HSE06 on r²SCAN+rVV10 geometries predicts that an isolated slab with 2 metal-atom layers built from bulk ferroelectric Pca21 HfO₂ in the (111) orientation (c-axis polarization, 45 Å² cell, 4 H₂O added to each surface, 1 H⁺ relocated from the positively poled to the negatively poled surface) (remark: this method missed its lab check; some molecules are loosely bound and turn easily; sensitive to the arrangement of H; the k-mesh can miss a band edge) has an ionisation energy (from the bulk band edge, polarization's positive face) of 6.88 eV and an ionisation energy (from the bulk band edge, polarization's negative face) of 5.82 eV.
r²SCAN+rVV10 gives an isolated slab with 6 metal-atom layers built from bulk ferroelectric Pca21 ZrO₂ in the (100) orientation (polar axis along c, 2 HCl adsorbed on each surface per 26 Å² cell) (remark: the same calculation in HSE06 missed its lab check; sensitive to the arrangement of H; the k-mesh can miss a band edge) an ionisation energy (from the bulk band edge, mean of both faces) of 8.83 eV.
one-shot HSE06 on r²SCAN+rVV10 orbitals and geometries gives a Pbcn Hf₀.₅Zr₀.₅O₂ (101) slab in vacuum (5 cation layers) (indices defined for lattice constants 4.9, 5.7, 5.2 Å, hafnium and zirconium occupying alternate planes, nothing adsorbed) (remark: this method missed its lab check; it may have no barrier to the lower form; only metastable; the k-mesh can miss a band edge) an ionisation energy (from the bulk band edge, face with the higher vacuum level) of 7.67 eV and an ionisation energy (from the bulk band edge, face with the lower vacuum level) of 7.29 eV.